First-principles data

1. La2Si2O7 (space group No. 1), As-for-Si substitution, 1a site at (0.46, 0.87, 0.05): r2SCAN with HSE06 band edges PL FWHM (300 K, hole capture, initial charge -3) 0.70 eV
2. La3Co2Zn2(20-1) slab (space group No. 12), outermost layer a half layer of La, subsurface LaZn: r²SCAN local magnetic moment of the topmost Co atoms 1.48 Bohr magnetons
3. BiCuS2 (space group No. 62), Bi-site vacancy: r2SCAN+rVV10 with HSE06 band edges (remark: further charges may be stable) transition level ε(+1/−3) measured from the VBM 0.49 eV, transition level ε(+1/−3) measured down from the CBM 0.80 eV
4. Al2BiSb (space group No. 122), Sb-site vacancy, under the most favorable growth conditions for the defect: r2SCAN+rVV10 with HSE06 band edges formation energy at the VBM for charge state +3 3.21 eV, formation energy at the VBM for charge state +2 3.10 eV, formation energy at the VBM for charge state +1 2.68 eV, formation energy at the VBM for charge state 0 3.33 eV, formation energy at the VBM for charge state -1 3.46 eV, formation energy at the VBM for charge state -2 4.54 eV